We ran r2SCAN on Mn3Ir7Si6 in R-3m, #166 and found that its shear modulus is 81 GPa and its tensile modulus is 214 GPa. We ran r2SCAN on Cu3S2 in R32 and found that its shear modulus is 26 GPa and its tensile modulus is 72 GPa. When L10 NiPt in P4/mmm is calculated with r2SCAN, the shear modulus is 100 GPa and the tensile modulus is 263 GPa. We ran r2SCAN+rVV10 on In2Ga3Sb3As2 in Imm2, #44 and found that its shear modulus is 32 GPa and its tensile modulus is 82 GPa. When TaFeIr2Al2 in P-3m1, #164 is calculated with r2SCAN, the shear modulus is 78 GPa and the tensile modulus is 211 GPa. We ran r2SCAN+rVV10 on Hg2ScIn3Sn2S12 in C2/m, #12 and found that its shear modulus is 21 GPa and its tensile modulus is 57 GPa. When SmBO3 in C2/c is calculated with r2SCAN, the shear modulus is 47 GPa and the tensile modulus is 125 GPa. We ran r2SCAN on La8LuSc7SbAsSe12S8Br2 in P1, #1 and found that its shear modulus is 34 GPa and its tensile modulus is 86 GPa. We ran r2SCAN+rVV10 on ScBi in P63/mmc and found that its shear modulus is 39 GPa and its tensile modulus is 98 GPa. When Y3Pt2Ga9 in Immm is calculated with r2SCAN, the shear modulus is 60 GPa and the tensile modulus is 150 GPa. When Zr2O3(OH)2 in P21/c, #14 is calculated with r2SCAN, the shear modulus is 65 GPa and the tensile modulus is 162 GPa. We ran PBEsol on NiBi in Cmcm, #63 and found that its shear modulus is 34 GPa and its tensile modulus is 93 GPa. When Mg6Zr21C26 in Fm-3m, #225 is calculated with r2SCAN, the shear modulus is 118 GPa and the tensile modulus is 293 GPa. When Zr36Ni11BiN12 in Pmm2, #25 is calculated with r2SCAN, the shear modulus is 81 GPa and the tensile modulus is 209 GPa. We ran r2SCAN on Ni12Zn9Sn2Ge in Cm, #8 and found that its shear modulus is 46 GPa and its tensile modulus is 127 GPa. When LiRhPd3Zn3 in R-3m, #166 is calculated with r2SCAN, the shear modulus is 65 GPa and the tensile modulus is 172 GPa. When YHfZrO5Cl in P21/c, #14 is calculated with r2SCAN+rVV10, the shear modulus is 56 GPa and the tensile modulus is 138 GPa. When KGd(CO3)2 in C2/c is calculated with r2SCAN, the shear modulus is 18 GPa and the tensile modulus is 47 GPa. We ran r2SCAN on Ni2AlSi2 in P-3m1, #164 and found that its shear modulus is 64 GPa and its tensile modulus is 170 GPa. We ran r2SCAN on MgTi4C2N3 in R-3m and found that its shear modulus is 193 GPa and its tensile modulus is 460 GPa. We ran r2SCAN on TbCo2As2 in I4/mmm and found that its shear modulus is 73 GPa and its tensile modulus is 186 GPa. When CaSc2HfTe6 in P-31m is calculated with r2SCAN+rVV10, the shear modulus is 21 GPa and the tensile modulus is 53 GPa. We ran r2SCAN on CuSbS in Pnma and found that its shear modulus is 27 GPa and its tensile modulus is 70 GPa. We ran r2SCAN+rVV10 on Ba5B18 in P4/mmm, #123 and found that its shear modulus is 56 GPa and its tensile modulus is 130 GPa. When L21 Co2ZnGe is calculated with r2SCAN, the shear modulus is 85 GPa and the tensile modulus is 221 GPa. We ran r2SCAN on YTiSi in I4/mmm, #139 and found that its shear modulus is 62 GPa and its tensile modulus is 152 GPa. When Ba4PdSe3 in P-6m2, #187 is calculated with r2SCAN+rVV10, the shear modulus is 20 GPa and the tensile modulus is 50 GPa. When Na2Zr3As3S2 in I4/mmm is calculated with r2SCAN+rVV10, the shear modulus is 45 GPa and the tensile modulus is 112 GPa. We ran r2SCAN on ScAlO3 in C2/m and found that its shear modulus is 85 GPa and its tensile modulus is 219 GPa. Measurements on ScAlO3 (perovskite, Pnma) find a shear modulus of 140 GPa (isotropic aggregate value). We ran r2SCAN on LiCaLaWO6 in P21 and found that its shear modulus is 54 GPa and its tensile modulus is 139 GPa. When TmAu2 in I4/mmm, #139 is calculated with r2SCAN, the shear modulus is 46 GPa and the tensile modulus is 123 GPa. When BaPdPt2 in C2/m, #12 is calculated with r2SCAN, the shear modulus is 47 GPa and the tensile modulus is 123 GPa.